Calculated properties

| Formula | Symmetry | System | Theory | Remark | Result |
|---|---|---|---|---|---|
| platinum ditelluride | - | 2D slab | DFT (PBEsol) | - | E<sub>vac</sub> − E<sub>VBM</sub> 4.79 eV |
| Al<sub>2</sub>CdSe<sub>2</sub>Te<sub>2</sub> | C2, monoclinic | (001) biaxial strain, ε = -1.5% | SevenNet-0 (machine-learned potential) | - | energy difference ΔE with respect to the unstrained lattice 2.511 meV/atom; mean biaxial stress (tension positive) -0.911 GPa |
| Mo4S2SeTe5 | P3m1 | - | rev-vdW-DF2 | - | frequency of the lowest Γ-point optical mode (negative values denote imaginary frequencies) 13.29 cm-1 |
| Ruddlesden–Popper Sr3V2O7 | I4/mmm | - | SevenNet-l3i5 (machine-learned potential) | - | volume per atom 13.2 Å3/atom |
| TiZr<sub>2</sub>GeO<sub>8</sub> | Cm, monoclinic | (100) biaxial strain, ε = +1% | DFT (LDA) | doubtful | m<sub>h</sub>* (harmonic average over directions) 6.872 m0 |
| Ti<sub>3</sub>HfO<sub>8</sub> | Cm, monoclinic | (001) biaxial strain, ε = +2.4% | DFT (r2SCAN) | - | computed direct gap E<sub>g</sub>,dir 2.912 eV |
| Ga<sub>3</sub>PAs<sub>2</sub> | I-4m2, tetragonal | - | DFT (LDA) | - | Debye temperature (elastic) 371.3 K |
| MnGeS<sub>2</sub> | C2/m, monoclinic | (001) biaxial strain, ε = -0.5% | MACE-MPA-0 (machine-learned potential) | - | energy difference ΔE with respect to the unstrained lattice 0.204 meV/atom; mean biaxial stress (tension positive) -0.349 GPa |